Computed values

Sc6NiGa3 (P2_1/m, #11) / DFT-r2SCAN / mean net atomic charge of Sc from Bader analysis: 1.33 e / mean net atomic charge of Ni from Bader analysis: -2.56 e / mean net atomic charge of Ga from Bader analysis: -1.81 e
K2USe3 (C2/m) / r2SCAN+rVV10 / mean net atomic charge of K from Bader analysis: 0.80 e / mean net atomic charge of U from Bader analysis: 1.98 e / mean net atomic charge of Se from Bader analysis: -1.19 e
NiGa2Cl8 (C2/c, #15) / r2SCAN+U+rVV10 / mean net atomic charge of Ni from Bader analysis: 1.18 e / mean net atomic charge of Ga from Bader analysis: 1.65 e / mean net atomic charge of Cl from Bader analysis: -0.56 e
LaPd6Al4 (P-6m2, #187) / DFT-r2SCAN / mean net atomic charge of La from Bader analysis: 1.55 e / mean net atomic charge of Pd from Bader analysis: -1.34 e / mean net atomic charge of Al from Bader analysis: 1.62 e
ScZr2Ru2 (Cmcm, #63) / DFT-r2SCAN / mean net atomic charge of Sc from Bader analysis: 1.50 e / mean net atomic charge of Zr from Bader analysis: 1.00 e / mean net atomic charge of Ru from Bader analysis: -1.75 e
La4MgFe (Immm) / DFT-r2SCAN / mean net atomic charge of La from Bader analysis: 0.53 e / mean net atomic charge of Mg from Bader analysis: -0.84 e / mean net atomic charge of Fe from Bader analysis: -1.28 e
La2MoSiO8 (P2_1/c, #14) / DFT-r2SCAN / mean net atomic charge of La from Bader analysis: 2.27 e / mean net atomic charge of Mo from Bader analysis: 2.76 e / mean net atomic charge of Si from Bader analysis: 3.30 e / mean net atomic charge of O from Bader analysis: -1.33 e
Cs3Tl3VI8 (R-3m, #166) / r2SCAN+U+rVV10 / mean net atomic charge of Cs from Bader analysis: 0.81 e / mean net atomic charge of Tl from Bader analysis: 0.60 e / mean net atomic charge of V from Bader analysis: 1.26 e / mean net atomic charge of I from Bader analysis: -0.69 e
La3P2S (Immm, #71) / r2SCAN+rVV10 / mean net atomic charge of La from Bader analysis: 1.68 e / mean net atomic charge of P from Bader analysis: -1.79 e / mean net atomic charge of S from Bader analysis: -1.45 e
ZrCu2Al4 (P21/m) / DFT-r2SCAN / mean net atomic charge of Zr from Bader analysis: 1.22 e / mean net atomic charge of Cu from Bader analysis: -2.80 e / mean net atomic charge of Al from Bader analysis: 1.10 e
La2Cu2AsO2Se (P4mm, #99) / DFT-r2SCAN / mean net atomic charge of La from Bader analysis: 2.02 e / mean net atomic charge of Cu from Bader analysis: 0.28 e / mean net atomic charge of As from Bader analysis: -0.87 e / mean net atomic charge of O from Bader analysis: -1.34 e / mean net atomic charge of Se from Bader analysis: -1.04 e
Hf2PtAu3 (P4mm, #99) / DFT-r2SCAN / mean net atomic charge of Hf from Bader analysis: 1.92 e / mean net atomic charge of Pt from Bader analysis: -1.14 e / mean net atomic charge of Au from Bader analysis: -0.90 e
CaMg2Zn6 (Immm, #71) / DFT-r2SCAN / mean net atomic charge of Ca from Bader analysis: 1.33 e / mean net atomic charge of Mg from Bader analysis: 1.54 e / mean net atomic charge of Zn from Bader analysis: -0.73 e
AlGeSe3 (P-31m, #162) / r2SCAN+rVV10 / mean net atomic charge of Al from Bader analysis: 2.17 e / mean net atomic charge of Ge from Bader analysis: 0.75 e / mean net atomic charge of Se from Bader analysis: -0.97 e
CsNiP3O9 (R3, #146) / r2SCAN+U / mean net atomic charge of Cs from Bader analysis: 0.93 e / mean net atomic charge of Ni from Bader analysis: 1.48 e / mean net atomic charge of P from Bader analysis: 3.86 e / mean net atomic charge of O from Bader analysis: -1.56 e
Y4FeGa12 (Im-3m, #229) / DFT-r2SCAN / mean net atomic charge of Y from Bader analysis: 1.54 e / mean net atomic charge of Fe from Bader analysis: -0.09 e / mean net atomic charge of Ga from Bader analysis: -0.51 e
CuAl4 (I4/m, #87) / DFT-r2SCAN / mean net atomic charge of Cu from Bader analysis: -0.85 e / mean net atomic charge of Al from Bader analysis: 0.21 e
TaNiRhZn (F-43m, #216) / DFT-r2SCAN / mean net atomic charge of Ta from Bader analysis: 1.38 e / mean net atomic charge of Ni from Bader analysis: -0.43 e / mean net atomic charge of Rh from Bader analysis: -1.15 e / mean net atomic charge of Zn from Bader analysis: 0.21 e
Ti2Pd2Pt (Cmcm, #63) / DFT-r2SCAN / mean net atomic charge of Ti from Bader analysis: 1.56 e / mean net atomic charge of Pd from Bader analysis: -0.79 e / mean net atomic charge of Pt from Bader analysis: -1.54 e
Y2MgIr3Ge4 (P-4m2) / DFT-r2SCAN / mean net atomic charge of Y from Bader analysis: 1.79 e / mean net atomic charge of Mg from Bader analysis: 1.59 e / mean net atomic charge of Ir from Bader analysis: -1.50 e / mean net atomic charge of Ge from Bader analysis: -0.17 e
BaHfIr (P4/nmm) / DFT-r2SCAN / mean net atomic charge of Ba from Bader analysis: 1.07 e / mean net atomic charge of Hf from Bader analysis: 1.46 e / mean net atomic charge of Ir from Bader analysis: -2.53 e
Na3MnSb2Se6 (C2/m, #12) / DFT-r2SCAN / mean net atomic charge of Na from Bader analysis: 0.85 e / mean net atomic charge of Mn from Bader analysis: 1.20 e / mean net atomic charge of Sb from Bader analysis: 1.12 e / mean net atomic charge of Se from Bader analysis: -1.00 e
SiAs2Te4 (R-3m, #166) / r2SCAN+rVV10 / mean net atomic charge of Si from Bader analysis: 0.44 e / mean net atomic charge of As from Bader analysis: 0.16 e / mean net atomic charge of Te from Bader analysis: -0.19 e
Ag4Te2Se (C2/m, #12) / DFT-r2SCAN / mean net atomic charge of Ag from Bader analysis: 0.24 e / mean net atomic charge of Te from Bader analysis: -0.15 e / mean net atomic charge of Se from Bader analysis: -0.65 e